Relaxed structures from a DFT study of SiCH3 adsorbed on Al/Cu-terminated η2-CuAl(001) (axes b < c < a)

They can include metastable forms and reference structures, such as a clean host or a free molecule. Learned potentials proposed many of the starting structures, and made any amorphous part.

A slab (Al60CCu55H3Si), relaxed in rev-vdW-DF2 with the first 80 atoms held:
120
Lattice="11.861 0 0 -5.7262 10.3872 0 0 0 27.5" pbc="T T F"
Al 3.222 1.439 6
Cu 5.719 1.651 6.026
Al -0.295 3.516 6
Cu 2.202 3.728 6.026
Al 8.048 5.594 6
Cu -1.315 5.806 6.026
Al 4.531 7.671 6
Cu 7.028 7.883 6.026
Al 1.013 9.749 6
Cu 3.511 9.961 6.026
Al 8.217 1.863 6.053
Al 4.699 3.94 6.053
Al 1.182 6.018 6.053
Al -2.335 8.095 6.053
Al 6.008 10.173 6.053
Cu 1.074 1.818 7.314
Cu 9.417 3.895 7.314
Cu 5.9 5.973 7.314
Cu 2.382 8.05 7.314
Cu -1.135 10.128 7.314
Cu 10.333 1.429 7.399
Cu 6.815 3.507 7.399
Cu 3.298 5.584 7.399
Cu -0.219 7.662 7.399
Cu -3.737 9.739 7.399
Al 5.745 1.694 8.638
Al 2.228 3.772 8.638
Al -1.29 5.849 8.638
Al 7.054 7.926 8.638
Al 3.536 10.004 8.638
Al 2.954 0.985 8.86
Al -0.563 3.063 8.86
Al 7.78 5.14 8.86
Al 4.263 7.217 8.86
Al 0.745 9.295 8.86
Al 0.163 0.276 9.083
Al 8.507 2.353 9.083
Al 4.989 4.431 9.083
Al 1.472 6.508 9.083
Al -2.046 8.586 9.083
Cu 7.436 0.541 10.321
Cu 3.919 2.618 10.321
Cu 0.401 4.696 10.321
Cu -3.116 6.773 10.321
Cu 5.227 8.851 10.321
Cu 4.834 0.152 10.406
Cu 1.317 2.229 10.406
Cu -2.201 4.307 10.406
Cu 6.143 6.384 10.406
Cu 2.625 8.462 10.406
Al 9.552 0.107 11.668
Cu 0.189 0.319 11.694
Al 2.686 0.531 11.72
Al 6.035 2.185 11.668
Cu 8.532 2.397 11.694
Al -0.832 2.608 11.72
Al 2.517 4.262 11.668
Cu 5.015 4.474 11.694
Al 7.512 4.686 11.72
Al -1 6.34 11.668
Cu 1.497 6.551 11.694
Al 3.995 6.763 11.72
Al -4.518 8.417 11.668
Cu -2.02 8.629 11.694
Al 0.477 8.841 11.72
Cu 7.404 0.486 12.982
Cu 3.886 2.564 12.982
Cu 0.369 4.641 12.982
Cu -3.148 6.718 12.982
Cu 5.195 8.796 12.982
Cu 4.802 0.097 13.067
Cu 1.284 2.175 13.067
Cu -2.233 4.252 13.067
Cu 6.111 6.33 13.067
Cu 2.593 8.407 13.067
Al 0.214 0.362 14.305
Al 8.557 2.44 14.305
Al 5.04 4.517 14.305
Al 1.523 6.595 14.305
Al -1.995 8.672 14.305
Al 5.791 1.766 14.524
Al 2.264 3.833 14.543
Al -1.249 5.924 14.524
Al 7.111 7.926 14.568
Al 3.508 10.053 14.568
Al 2.985 1.039 14.747
Al -0.532 3.116 14.747
Al 7.841 5.151 14.747
Al 0.726 9.354 14.747
Al 4.274 7.236 14.753
Cu 5.434 9.2 15.868
Cu 10.282 1.278 16.009
Cu -3.845 9.622 16.009
Cu 6.723 3.366 16.074
Cu 3.214 5.442 16.1
Cu -0.298 7.513 16.074
Cu 7.704 0.986 16.218
Cu 4.155 3.046 16.187
Cu 0.662 5.109 16.187
Cu -2.856 7.223 16.218
Al 8.931 3.041 17.12
Al 5.428 5.177 17.124
Al 1.913 7.253 17.124
Al -1.648 9.29 17.12
Cu 2.982 1.099 17.259
Al 5.486 1.291 17.291
Cu -0.477 3.142 17.259
Al 1.942 3.288 17.286
Cu 7.869 5.303 17.252
Al -1.518 5.428 17.291
Cu 4.377 7.411 17.291
Cu 0.845 9.452 17.252
Al 0.417 0.706 17.526
Al 6.877 7.625 17.46
Al 3.358 9.703 17.46
Si 5.438 9.207 18.82
C 5.252 8.891 20.698
H 4.707 7.954 20.88
H 6.243 8.82 21.169
H 4.698 9.717 21.167

A slab (Al60CCu55H3Si), relaxed in rev-vdW-DF2 with the first 80 atoms held:
120
Lattice="11.861 0 0 -5.7262 10.3872 0 0 0 27.5" pbc="T T F"
Al 3.222 1.439 6
Cu 5.719 1.651 6.026
Al -0.295 3.516 6
Cu 2.202 3.728 6.026
Al 8.048 5.594 6
Cu -1.315 5.806 6.026
Al 4.531 7.671 6
Cu 7.028 7.883 6.026
Al 1.013 9.749 6
Cu 3.511 9.961 6.026
Al 8.217 1.863 6.053
Al 4.699 3.94 6.053
Al 1.182 6.018 6.053
Al -2.335 8.095 6.053
Al 6.008 10.173 6.053
Cu 1.074 1.818 7.314
Cu 9.417 3.895 7.314
Cu 5.9 5.973 7.314
Cu 2.382 8.05 7.314
Cu -1.135 10.128 7.314
Cu 10.333 1.429 7.399
Cu 6.815 3.507 7.399
Cu 3.298 5.584 7.399
Cu -0.219 7.662 7.399
Cu -3.737 9.739 7.399
Al 5.745 1.694 8.638
Al 2.228 3.772 8.638
Al -1.29 5.849 8.638
Al 7.054 7.926 8.638
Al 3.536 10.004 8.638
Al 2.954 0.985 8.86
Al -0.563 3.063 8.86
Al 7.78 5.14 8.86
Al 4.263 7.217 8.86
Al 0.745 9.295 8.86
Al 0.163 0.276 9.083
Al 8.507 2.353 9.083
Al 4.989 4.431 9.083
Al 1.472 6.508 9.083
Al -2.046 8.586 9.083
Cu 7.436 0.541 10.321
Cu 3.919 2.618 10.321
Cu 0.401 4.696 10.321
Cu -3.116 6.773 10.321
Cu 5.227 8.851 10.321
Cu 4.834 0.152 10.406
Cu 1.317 2.229 10.406
Cu -2.201 4.307 10.406
Cu 6.143 6.384 10.406
Cu 2.625 8.462 10.406
Al 9.552 0.107 11.668
Cu 0.189 0.319 11.694
Al 2.686 0.531 11.72
Al 6.035 2.185 11.668
Cu 8.532 2.397 11.694
Al -0.832 2.608 11.72
Al 2.517 4.262 11.668
Cu 5.015 4.474 11.694
Al 7.512 4.686 11.72
Al -1 6.34 11.668
Cu 1.497 6.551 11.694
Al 3.995 6.763 11.72
Al -4.518 8.417 11.668
Cu -2.02 8.629 11.694
Al 0.477 8.841 11.72
Cu 7.404 0.486 12.982
Cu 3.886 2.564 12.982
Cu 0.369 4.641 12.982
Cu -3.148 6.718 12.982
Cu 5.195 8.796 12.982
Cu 4.802 0.097 13.067
Cu 1.284 2.175 13.067
Cu -2.233 4.252 13.067
Cu 6.111 6.33 13.067
Cu 2.593 8.407 13.067
Al 0.214 0.362 14.305
Al 8.557 2.44 14.305
Al 5.04 4.517 14.305
Al 1.523 6.595 14.305
Al -1.995 8.672 14.305
Al 5.786 1.769 14.524
Al 7.1 7.998 14.524
Al 3.572 10.065 14.543
Al 2.285 3.771 14.567
Al -1.318 5.899 14.567
Al 3.015 0.997 14.747
Al 7.761 5.199 14.746
Al 4.294 7.271 14.747
Al 0.777 9.348 14.748
Al -0.553 3.081 14.753
Cu 0.608 5.045 15.868
Cu 3.19 5.467 16.009
Cu -0.27 7.51 16.009
Cu 10.249 1.287 16.1
Cu 6.737 3.358 16.074
Cu -3.829 9.598 16.074
Cu 7.696 0.954 16.187
Cu 4.179 3.068 16.218
Cu -2.848 7.218 16.218
Cu 5.463 9.278 16.187
Al 0.602 1.022 17.124
Al 8.947 3.098 17.125
Al 5.387 5.134 17.12
Al -1.622 9.273 17.12
Cu 3.043 1.148 17.252
Al 5.516 1.273 17.291
Cu -0.45 3.255 17.289
Cu 7.88 5.297 17.252
Cu 4.291 7.331 17.259
Al 6.795 7.523 17.291
Cu 0.831 9.374 17.26
Al 3.251 9.52 17.286
Al 2.05 3.47 17.459
Al -1.469 5.548 17.459
Al 1.725 6.937 17.527
Si 0.61 5.05 18.819
C 0.417 4.727 20.695
H -0.172 3.816 20.871
H 1.405 4.604 21.162
H -0.095 5.575 21.173

A slab (Al60CCu55H3Si), relaxed in rev-vdW-DF2 with the first 80 atoms held:
120
Lattice="11.861 0 0 -5.7262 10.3872 0 0 0 27.5" pbc="T T F"
Al 3.222 1.439 6
Cu 5.719 1.651 6.026
Al -0.295 3.516 6
Cu 2.202 3.728 6.026
Al 8.048 5.594 6
Cu -1.315 5.806 6.026
Al 4.531 7.671 6
Cu 7.028 7.883 6.026
Al 1.013 9.749 6
Cu 3.511 9.961 6.026
Al 8.217 1.863 6.053
Al 4.699 3.94 6.053
Al 1.182 6.018 6.053
Al -2.335 8.095 6.053
Al 6.008 10.173 6.053
Cu 1.074 1.818 7.314
Cu 9.417 3.895 7.314
Cu 5.9 5.973 7.314
Cu 2.382 8.05 7.314
Cu -1.135 10.128 7.314
Cu 10.333 1.429 7.399
Cu 6.815 3.507 7.399
Cu 3.298 5.584 7.399
Cu -0.219 7.662 7.399
Cu -3.737 9.739 7.399
Al 5.745 1.694 8.638
Al 2.228 3.772 8.638
Al -1.29 5.849 8.638
Al 7.054 7.926 8.638
Al 3.536 10.004 8.638
Al 2.954 0.985 8.86
Al -0.563 3.063 8.86
Al 7.78 5.14 8.86
Al 4.263 7.217 8.86
Al 0.745 9.295 8.86
Al 0.163 0.276 9.083
Al 8.507 2.353 9.083
Al 4.989 4.431 9.083
Al 1.472 6.508 9.083
Al -2.046 8.586 9.083
Cu 7.436 0.541 10.321
Cu 3.919 2.618 10.321
Cu 0.401 4.696 10.321
Cu -3.116 6.773 10.321
Cu 5.227 8.851 10.321
Cu 4.834 0.152 10.406
Cu 1.317 2.229 10.406
Cu -2.201 4.307 10.406
Cu 6.143 6.384 10.406
Cu 2.625 8.462 10.406
Al 9.552 0.107 11.668
Cu 0.189 0.319 11.694
Al 2.686 0.531 11.72
Al 6.035 2.185 11.668
Cu 8.532 2.397 11.694
Al -0.832 2.608 11.72
Al 2.517 4.262 11.668
Cu 5.015 4.474 11.694
Al 7.512 4.686 11.72
Al -1 6.34 11.668
Cu 1.497 6.551 11.694
Al 3.995 6.763 11.72
Al -4.518 8.417 11.668
Cu -2.02 8.629 11.694
Al 0.477 8.841 11.72
Cu 7.404 0.486 12.982
Cu 3.886 2.564 12.982
Cu 0.369 4.641 12.982
Cu -3.148 6.718 12.982
Cu 5.195 8.796 12.982
Cu 4.802 0.097 13.067
Cu 1.284 2.175 13.067
Cu -2.233 4.252 13.067
Cu 6.111 6.33 13.067
Cu 2.593 8.407 13.067
Al 0.214 0.362 14.305
Al 8.557 2.44 14.305
Al 5.04 4.517 14.305
Al 1.523 6.595 14.305
Al -1.995 8.672 14.305
Al 2.247 3.86 14.518
Al -1.237 5.898 14.519
Al 7.071 7.997 14.519
Al 3.604 10.064 14.518
Al 5.765 1.728 14.562
Al 2.994 1.045 14.823
Al -0.534 3.102 14.75
Al 7.815 5.199 14.755
Al 4.283 7.262 14.75
Al 0.778 9.359 14.822
Cu 6.752 3.4 16.04
Cu -0.31 7.52 16.028
Cu -3.817 9.591 16.028
Cu 7.697 0.953 16.102
Cu 10.26 1.28 16.088
Cu 4.153 3.045 16.102
Cu 3.202 5.448 16.088
Cu -2.901 7.138 16.105
Cu 0.664 5.132 16.203
Cu 5.483 9.291 16.203
Al 0.635 0.966 17.14
Al 8.934 3.052 17.135
Al 5.394 5.143 17.135
Al 1.848 7.254 17.14
Cu -0.449 3.197 17.253
Al 2.036 3.354 17.323
Cu 7.863 5.281 17.286
Al -1.514 5.462 17.311
Cu 4.326 7.383 17.253
Al 6.823 7.544 17.311
Al -1.827 8.956 17.34
Al 3.264 9.635 17.323
Cu 3.144 1.07 17.393
Al 5.709 1.633 17.402
Cu 0.729 9.502 17.391
Si 4.793 0.077 18.949
C 4.83 0.125 20.847
H 5.869 0.16 21.202
H 4.298 1.014 21.212
H -1.38 9.616 21.258
